beta-silicon nitride [P6₃/m, No. 176], C–C defect pair (C_Si–C_N), q = -1, 3-fold coordinated N site, host N–Si bond lengths 1.73–1.74 Å by r2SCAN (remark: such values missed their lab check) -> initial-state N 1s core-level binding-energy shift relative to the perfect crystal, averaged over 2 atoms 1.9 Å from the defect center 0.40 eV, ΔEB(N 1s) w.r.t. perfect bulk (initial-state approx., 1 atom, 2.6 Å from defect center) -2.91 eV, initial-state N 1s core-level binding-energy shift relative to the perfect crystal, averaged over 2 atoms 3.1 Å from the defect center -0.54 eV, initial-state N 1s core-level binding-energy shift relative to the perfect crystal, averaged over 2 atoms 3.3 Å from the defect center -0.49 eV, ΔEB(N 1s) w.r.t. perfect bulk (initial-state approx., 1 atom, 3.5 Å from defect center) -0.46 eV, ΔEB(N 1s) w.r.t. perfect bulk (initial-state approx., 1 atom, 4.1 Å from defect center) -0.75 eV
2H-aluminum nitride, P-on-Al substitution, net charge 0 e by r2SCAN (remark: such values missed their lab check) -> initial-state N 1s core-level binding-energy shift relative to the perfect crystal, averaged over 3 atoms 1.8 Å from the defect center 1.20 eV, ΔEB(N 1s) w.r.t. perfect bulk (initial-state approx., 1 atom, 2.8 Å from defect center) -1.62 eV, ΔEB(N 1s) w.r.t. perfect bulk (initial-state approx., 1 atom, 3.1 Å from defect center) 0.01 eV, initial-state N 1s core-level binding-energy shift relative to the perfect crystal, averaged over 3 atoms 5.0 Å from the defect center -0.66 eV